Calculated properties

DFT (PBEsol) run on SrAg3Ga [I4mm] finished: mean atomic volume = 22.0 Å³ per atom
optB86b-vdW run on InScO2 [R-3m] finished: D(E) averaged from about 0.2 eV below to about 0.2 eV above EF = 0.264 states/eV per atom, ⟨vF⟩ = 3.922 10⁵ m/s
r2SCAN meta-GGA run on SnCu [Cmcm] finished: dimensionless electron–phonon coupling λel-ph = 0.478, mean free path of electrons at 300 K = 11.50 nm
DFT-LDA run on monoclinic ordered GeS0.5Se1.5 [Cm], -1.2% biaxial strain in the (001) plane finished: calculated VBM–CBM gap = 0.84 eV
DFT (PBEsol) run on Mo2Co3Pt [P-6m2] finished: D(E) averaged from about 0.2 eV below to about 0.2 eV above EF = 1.039 states/eV per atom, DOS spin polarization near EF = -7.89 %, Voigt–Reuss–Hill shear modulus = 91.10 GPa, Young's modulus (Voigt–Reuss–Hill average) = 244.1 GPa, elastic tensor component C11 = 373.2 GPa, elastic tensor component C12 = 234.6 GPa
HSE06 hybrid DFT run on monoclinic Cd2Ge2As3P [C2] finished: E_f = -0.16 eV per atom
B3LYP run on orthorhombic InGa2AlSb4 [Amm2], -3% biaxial strain in the (100) plane, other dimensions held finished: calculated VBM–CBM gap = 1.23 eV
DFT (PBEsol) run on LaY2Tl3Se6 [C2/m] finished: mean clamped-ion dielectric constant = 8.496, polarization-averaged long-wavelength refractive index = 2.915